Computed values

According to HSE06 on r2SCAN+rVV10 geometries, wurtzite Al0.75Sc0.25N with B on 8.33% of the cation sites ((0001) film at -1% biaxial strain, one quasi-random Al32Sc12B4N48 cell, lowest unconstrained path found for polarization reversal in 48 formula units) (remark: not checked against measurements) has a switching barrier Eb of 58.2 meV per formula unit. According to DFT-LDA, polar orthorhombic (Pca21) HfO₂ with Te on 3.12% of the cation sites (stress-free, one quasi-random Hf31TeO64 cell, uniform polarization reversal with the polar and spacer layers swapping roles) (remark: not checked against measurements) has a switching barrier Eb of 132.2 meV per formula unit, a ΔE(reversed − initial), same dopant site occupancy of 0.0 meV per formula unit and a half the switched polarization along c of 54.8 μC/cm².